Computed values

Cs2AsBrCl4 (space group Cm)
functional: r2SCAN+rVV10
E_f: -1.59 eV atom⁻¹

LiIr (space group P63/mmc)
functional: r2SCAN
E_f: -0.26 eV atom⁻¹

Ni₂LiP₂ (space group I4/mmm, tetragonal)
functional: r2SCAN
E_f: -0.65 eV atom⁻¹

alpha-Mg₃Sb₂
functional: PBE
E_f: -0.38 eV atom⁻¹
expt.: formation enthalpy -313 kJ/mol (trigonal, 298 K)

CuSr₂O₂Br₂ (space group I4/mmm, tetragonal)
functional: r2SCAN
E_f: -2.19 eV atom⁻¹

BiBO₃ (space group R-3c, rhombohedral)
functional: r2SCAN
E_f: -1.97 eV atom⁻¹

AlBaBO₄ (space group I-4, tetragonal)
functional: r2SCAN
E_f: -3.08 eV atom⁻¹

CrSbO3 (space group R3c)
functional: r2SCAN+rVV10
E_f: -1.85 eV atom⁻¹

HSi₂O₃Cl (space group R3, rhombohedral)
functional: optB86b-vdW
E_f: -2.07 eV atom⁻¹

VAgKF₇ (space group Imma, orthorhombic)
functional: r2SCAN+U
E_f: -2.59 eV atom⁻¹

Y₂NaC (space group P-3m1, trigonal)
functional: r2SCAN
E_f: -0.28 eV atom⁻¹

Mn2Ni2Zn (space group I4mm)
functional: r2SCAN
E_f: -0.23 eV atom⁻¹

LiBrO₃ (space group Pnma, orthorhombic)
functional: r2SCAN
E_f: -0.63 eV atom⁻¹
expt.: LiBrO3 (phase not stated): formation enthalpy -356.4 kJ/mol (single crystal, 298 K)

Cr₄Mg₂SeS₇ (space group R3m, rhombohedral)
functional: r2SCAN
E_f: -1.22 eV atom⁻¹

Pt₄RbP (space group P4/n, tetragonal), NSP calculation
functional: r2SCAN
E_f: -0.24 eV atom⁻¹

Ag3FeCl6 (space group P-31c)
functional: r2SCAN+rVV10
E_f: -0.85 eV atom⁻¹

HgSiO2 (space group P6/mmm)
functional: r2SCAN
E_f: -2.21 eV atom⁻¹

Ni₃YB (space group Imma, orthorhombic)
functional: r2SCAN
E_f: -0.46 eV atom⁻¹

alpha-MnO₂H
functional: r2SCAN+U+rVV10
E_f: -1.69 eV atom⁻¹
expt.: MnO2H (monoclinic, P21/c): formation enthalpy -577 kJ/mol (298 K)

Mo₃VH₄ (space group P6₃/mmc, hexagonal)
functional: r2SCAN
E_f: -0.02 eV atom⁻¹

Al₂LiNaTe₄ (space group I-42m, tetragonal)
functional: HSEsol
E_f: -0.76 eV atom⁻¹

TiMgSrO₄ (space group Pnma, orthorhombic)
functional: r2SCAN
E_f: -3.15 eV atom⁻¹

FeF4 (space group Cmmm)
functional: r2SCAN
E_f: -2.13 eV atom⁻¹

V₂FeO₆ (space group P4₂/mnm, tetragonal)
functional: r2SCAN
E_f: -2.26 eV atom⁻¹
expt.: V2FeO6 (phase not stated): formation enthalpy -1899 kJ/mol, or -2.187 eV/atom (298 K)